Computed values

[r2SCAN meta-GGA] MoCrNiIr intermetallic (Pmmm): sizes of spin moments (with spin-orbit coupling, Mo) = 0.62 μB, sizes of spin moments (with spin-orbit coupling, Cr) = 1.92 μB, sizes of spin moments (with spin-orbit coupling, Ni) = 0.24 μB, net spin moment (with spin-orbit coupling) = 0.96 μB per formula unit
[r2SCAN meta-GGA] Ba2MnPt4Ga3 intermetallic (P-4m2): sizes of spin moments (with spin-orbit coupling, Mn) = 4.11 μB
[r²SCAN+U] rubidium sodium plutonium chloride RbNaPuCl6 (P-31c): sizes of spin moments (with spin-orbit coupling, Pu) = 3.68 μB, net spin moment (with spin-orbit coupling) = 3.86 μB per formula unit
[r2SCAN meta-GGA] CdO6RuTe (P-31c): sizes of spin moments (with spin-orbit coupling, Ru) = 1.13 μB
[r²SCAN+U] lanthanum plutonium oxide La2PuO6 (Immm): sizes of spin moments (with spin-orbit coupling, Pu) = 2.10 μB, net spin moment (with spin-orbit coupling) = 1.92 μB per formula unit
[r²SCAN+U] cesium lithium uranium bromide CsLiUBr6 (P-31c): sizes of spin moments (with spin-orbit coupling, U) = 1.85 μB, net spin moment (with spin-orbit coupling) = 1.90 μB per formula unit
[r²SCAN+rVV10] CrSbSe3 (chromium antimony triselenide) (Pnma): sizes of spin moments (with spin-orbit coupling, Cr) = 2.91 μB, net spin moment (with spin-orbit coupling) = 3.00 μB per formula unit
[r²SCAN+rVV10] rubidium actinium plutonium telluride Rb4Ac3PuTe8 (R-3m): sizes of spin moments (with spin-orbit coupling, Pu) = 4.82 μB, net spin moment (with spin-orbit coupling) = 4.87 μB per formula unit